DFT-PBE run on Cd2AsBr (P3m1), (11-20) surface, 8.3 Å film finished: E_vac − E_CBM = 4.49 eV
DFT-PBEsol run on MgHg2STe2 (11-20) (P3m1), 6.7 Å thick layer finished: E_vac − E_CBM = 4.26 eV
DFT-PBE run on anatase-type zirconium(IV) oxide (001) (I4_1/amd), 10.8 Å thick layer finished: E_vac − E_CBM = 2.78 eV; vs experimental value: ZrO2 (phase not stated): electron affinity = 2.5 eV
r2SCAN+D3(BJ) run on nantokite (copper monochloride), (110) facet, 7.5 Å thick layer finished: E_vac − E_CBM = 3.65 eV
HSE06@PBE run on tin(II) oxide (Pmn2_1), two-dimensional structure, 1L finished: E_vac − E_CBM = 2.69 eV; vs experimental value: SnO (P4/nmm): electron affinity = 3.8 eV (printed film about 4 nm thick, UPS)
DFT-HSE06 run on HgZnSe2 (11-20) (R3m), 4.1 Å thick layer finished: E_vac − E_CBM = 3.66 eV
DFT-HSE06 run on Li4SSe (11-20) (R-3m), 10.4 Å thick layer finished: E_vac − E_CBM = 1.88 eV
DFT-PBE run on TaNO (001) (C2/m), 12.8 Å thick layer finished: E_vac − E_CBM = 4.37 eV